Simulation summary

## Fe5(PO4)4 [P-1, #2]
Boltzmann equation in r2SCAN results
remark: without scattering by spins
ratio of maximum to minimum directional lattice thermal conductivity at 300 K from the Boltzmann transport equation with the r2SCAN functional: 1.34
smallest principal value of the lattice thermal conductivity tensor at 300 K from the Boltzmann transport equation with r²SCAN: 2.21 W/m-K
lattice thermal conductivity (κ_xx + κ_yy + κ_zz)/3 at 300 K (r2SCAN, BTE): 2.58 W/m-K

## ordered ZnTe0.5Se0.5 [R3m, #160]
Boltzmann equation in r2SCAN+rVV10 results
ratio of maximum to minimum directional lattice thermal conductivity at 300 K from the Boltzmann transport equation with the r2SCAN functional: 1.07
smallest principal value of the lattice thermal conductivity tensor at 300 K from the Boltzmann transport equation with r²SCAN: 11.51 W/m-K
mean relative phonon linewidth at 300 K (dispersion-corrected r2SCAN): 1.1 %
lattice thermal conductivity (κ_xx + κ_yy + κ_zz)/3 at 300 K (r2SCAN, BTE): 12.02 W/m-K

## defect chalcopyrite CdAl2Te4
Boltzmann equation in r2SCAN+rVV10 results
ratio of maximum to minimum directional lattice thermal conductivity at 300 K from the Boltzmann transport equation with the r2SCAN functional: 1.08
smallest principal value of the lattice thermal conductivity tensor at 300 K from the Boltzmann transport equation with r²SCAN: 3.51 W/m-K
mean relative phonon linewidth at 300 K (dispersion-corrected r2SCAN): 0.9 %
lattice thermal conductivity (κ_xx + κ_yy + κ_zz)/3 at 300 K (r2SCAN, BTE): 3.60 W/m-K

## ordered Mg0.5Zn0.5S [P-4m2, #115]
Boltzmann equation in r2SCAN+rVV10 results
ratio of maximum to minimum directional lattice thermal conductivity at 300 K from the Boltzmann transport equation with the r2SCAN functional: 1.24
smallest principal value of the lattice thermal conductivity tensor at 300 K from the Boltzmann transport equation with r²SCAN: 15.45 W/m-K
mean relative phonon linewidth at 300 K (dispersion-corrected r2SCAN): 1.0 %
lattice thermal conductivity (κ_xx + κ_yy + κ_zz)/3 at 300 K (r2SCAN, BTE): 17.94 W/m-K

## Gd2HgS4 (gadolinium mercury sulfide) [Fd-3m, #227]
Boltzmann equation in r2SCAN results
remark: without scattering by spins
ratio of maximum to minimum directional lattice thermal conductivity at 300 K from the Boltzmann transport equation with the r2SCAN functional: 1.00
smallest principal value of the lattice thermal conductivity tensor at 300 K from the Boltzmann transport equation with r²SCAN: 1.34 W/m-K
lattice thermal conductivity (κ_xx + κ_yy + κ_zz)/3 at 300 K in r2SCAN: 1.34 W/m-K

## Er2SiBr2 [P-3m1, #164]
Boltzmann equation in r2SCAN+rVV10 results
remark: without scattering by electrons
ratio of maximum to minimum directional lattice thermal conductivity at 300 K from the Boltzmann transport equation with the r2SCAN functional: 10.47
smallest principal value of the lattice thermal conductivity tensor at 300 K from the Boltzmann transport equation with r²SCAN: 0.87 W/m-K
r²SCAN+rVV10 κ_l,avg at T = 300 K: 6.37 W/m-K

## MgMn2As2 (magnesium manganese arsenide) [P-3m1, #164]
Boltzmann equation in r2SCAN results
remark: without scattering by spins
ratio of maximum to minimum directional lattice thermal conductivity at 300 K from the Boltzmann transport equation with the r2SCAN functional: 1.20
smallest principal value of the lattice thermal conductivity tensor at 300 K from the Boltzmann transport equation with r²SCAN: 1.94 W/m-K
lattice thermal conductivity (κ_xx + κ_yy + κ_zz)/3 at 300 K in r2SCAN: 2.21 W/m-K

## Y3GaTe2 (yttrium gallium telluride) [Immm, #71]
Boltzmann equation in r2SCAN results
remark: without scattering by electrons; metallic, and in good metals electrons carry most of the heat; the lattice part leaves out scattering by electrons, so may be too high
ratio of maximum to minimum directional lattice thermal conductivity at 300 K from the Boltzmann transport equation with the r2SCAN functional: 1.30
smallest principal value of the lattice thermal conductivity tensor at 300 K from the Boltzmann transport equation with r²SCAN: 11.89 W/m-K
lattice thermal conductivity (κ_xx + κ_yy + κ_zz)/3 at 300 K (r2SCAN, BTE): 13.41 W/m-K
r²SCAN κ_l,avg at T = 300 K and grain size d = 20 nm: 5.15 W/m-K